1. bond-switching model of amorphous SiO2 at normal density, one CO2 molecule, at the saddle point of the hop through one cell's limiting aperture, a ring window of 8 Si and 8 O atoms, centered 2.11 Å from the closest atom of the undeformed glass, nearest contact C–O 2.44 Å: r²SCAN+rVV10 (remark: the glass is a bond-switching model) highest harmonic normal-mode frequency of the gas species with the glass network fixed 2400 1/cm, 2nd highest guest harmonic frequency in the frozen-host approximation 1350 1/cm, harmonic vibrational frequency of the guest's 3rd highest mode with the glass atoms frozen 640 1/cm, 4th highest harmonic frequency from the guest-only partial Hessian 620 1/cm, 5th highest harmonic frequency from the guest-only partial Hessian 290 1/cm, 6th highest harmonic frequency from the guest-only partial Hessian 240 1/cm